Simulation summary

| Crystal | Symmetry | System | Method | Remark | Result |
|---|---|---|---|---|---|
| amorphous MoO3 with an OH density of 4.1 nm⁻², as a model of native Mo oxide | - | HfCl4 adsorbed on a full inhibitor layer of aniline (bound by aniline + OH* → C6H6N* + H2O; 2.7 per nm²), supercell area of 1.46 nm² | HSE06-D3(BJ)//r²SCAN+rVV10 | not checked against measurements; one patch of a glass that a learned potential made | molecular adsorption energy (negative if bound) -1.37 eV |
| phosphosilicate glass (PSG) with P:Si = 1:8 (Si32P4O74 model) | - | one Cl2 molecule | PBE0-D3(BJ) on r²SCAN+rVV10 geometries | not checked against measurements; the glass is a bond-switching model | solution energy at the lowest site (from the free gas, negative if bound, median over 5 cells) -0.38 eV |
| hydroxylated m-ZrO2(-111), bridging OH coverage 4.5 nm⁻² | - | reaction C2H3O2* + H2 → AcOH + H* at a full inhibitor layer of acetic acid (bound by AcOH + OH* → C2H3O2* + H2O; 4.5 per nm²), 1.33 nm² slab cell, gas phase at 10 Pa | transition-state theory on ωB97M-V//r²SCAN+rVV10 | r2SCAN+rVV10 missed its lab check on layers' densities and losses; an unconfirmed saddle; with estimated vibrations | Arrhenius activation energy of the reaction from the adsorbed state (250 °C) 1.29 eV; log10 of the rate constant of the reaction from the adsorbed state in s⁻¹ (250 °C) 0.5; log10 of the reaction probability per collision (250 °C) -20.6 |
| AlPd | #198 | Cl interstitial (Cl_i) | DFT-r2SCAN | a host atom left its site as it relaxed | relaxation volume (216-site supercell) 28.5 Å³; distance from the defect atom to the nearest Al atom 2.19 Å |
| Zr | #194 | interstitial Ni diffusion | optB86b-vdW on r²SCAN geometries | not checked against measurements | solution energy at the highest saddle (against bulk Ni) 0.93 eV |
| clean Cu(111) | - | (cyclopentadienyl)tris(dimethylamido)hafnium adsorbed on a full inhibitor layer of trichloro(propyl)silane (bound by Si(nPr)Cl3 → SiC3H7Cl2* + Cl*; 2.0 per nm²), supercell area of 1.48 nm² | r²SCAN+rVV10 | not checked against measurements | molecular adsorption energy (negative if bound) -0.85 eV |
| p(2×1)-O/Mo(110) (0.5 ML, threefold hollow) | - | Si atom (in C3H9Si; bonded to 3 C, and to O of the surface) of reacted SiHMe3 (split into C3H9Si (on O) and H (on Mo)), adsorbed at an areal density of 0.89/nm² | r²SCAN ΔSCF on r²SCAN+rVV10 geometries | not checked against measurements; other products may be lower | core-level Si 2p3/2 binding-energy shift (relative to Si bonded to H and 3 C in gaseous SiHMe3, after adding the adsorbate-free surface's work function) 0.05 eV; initial-state part of the Si 2p3/2 shift (relative to Si bonded to H and 3 C in gaseous SiHMe3, after adding the adsorbate-free surface's work function) 1.79 eV; final-state (screening) part of the Si 2p3/2 shift (relative to Si bonded to H and 3 C in gaseous SiHMe3, after adding the adsorbate-free surface's work function) -1.74 eV |
| F_O in amorphous Ga-Zn oxide (Ga:Zn = 1:2) | - | n-type limit (E_F at the CBM), ½F2 and ½O2 reservoirs, O site with pre-defect bonds to Zn of 1.96, 1.97, 1.99 and 2.00 Å | HSE06 (relaxed in HSE06) | a learned potential made the glass; not checked against measurements; one site in one model | formation energy (charge +1) -0.39 eV; formation energy (charge -1) 0.36 eV |
| added Cu atom in a-Si3N4 | - | total charge +2, E_F halfway between the band edges, sample mean over cells with the metal at each cell's lowest-energy site | r²SCAN+rVV10 on r²SCAN geometries | not checked against measurements; a learned potential made the glass; the guest binds to a flaw of the glass in some cells | solution energy (against bulk Cu) 2.85 eV; solution energy (against a free Cu atom) -1.28 eV |
| the reactant complex of the gas-phase ligand exchange IrF6 + Zn(C2H5)2 → Ir(C2H5)F5 + Zn(C2H5)F | - | quartet | ωB97M-V//ωB97X-D3(BJ) | not checked against measurements; strong spin-orbit coupling is left out | enthalpy at 298 K relative to the separated reactants -241.1 kJ/mol |
| W | #229 | N_i at the pure screw dislocation, b = (1/2)⟨111⟩,, b = 1/2⟨111⟩, ξ ∥ ⟨111⟩, defect repeated periodically every 8.2 Å along the line | RPBE on PBEsol geometries | the same calculation in r2SCAN missed its lab check | binding energy to the dislocation (positive if they attract) 1.66 eV |
| GaN (P63mc) with Mg on 1.39% of the Ga sites (6.1×10²⁰ cm⁻³) | - | periodic array of neutral dopants, at the undoped r2SCAN lattice, no spin-orbit coupling | LAK on r²SCAN geometries | not checked against measurements | Fermi level below the valence band edge (undoped host with as many holes in rigid bands) 0.103 eV; density of states at the Fermi level (undoped host with as many holes in rigid bands) 9.6e+21 per eV per cm³ |
| GaN | - | interstitial Pd diffusion, path: the lowest for long-range travel within one plane, charge 0 | DFT-HSE06 | not checked against measurements | lowest principal value of the saddle's elastic dipole less the ground state's orientation average (positive if it expands the crystal) -4.7 eV; middle principal value of the saddle's elastic dipole less the ground state's orientation average (positive if it expands the crystal) -3.1 eV; highest principal value of the saddle's elastic dipole less the ground state's orientation average (positive if it expands the crystal) 2.0 eV |
| CSi | #186 | polytype 4H, tensile axis [2-1-10], other σ_ij = 0 | DFT-r2SCAN | - | transverse strain (along [0001], at 1% tensile strain) -0.1 %; transverse strain (along [0001], at 2.5% tensile strain) -0.2 %; transverse strain (along [0001], at 5% tensile strain) -0.4 %; transverse strain (along [0001], at 7.5% tensile strain) -0.6 %; transverse strain (along [0001], at 10% tensile strain) -0.8 %; transverse strain (along [0001], at 12.5% tensile strain) -1.0 % |
| rhombohedral Sb2Te3 | - | Sn-on-Sb substitution (Sn_Sb) | DFT-HSE06 | - | distance from the Sn atom to its nearest neighbour, Te (charge -1) 3.05 Å; displacement of the Sn atom from the lattice site (charge -1) 0.04 Å |
| ZnF2(110) | - | reaction Zn* + 2 F* + 2 HI(g) → Zn vacancy + ZnI2(g) + 2 HF(g) at a top Zn atom (originally bonded to 5 F), 1.65 nm² cell | r²SCAN+rVV10 | this method missed its lab check on which materials etch | overall reaction energy per atom removed 2.19 eV |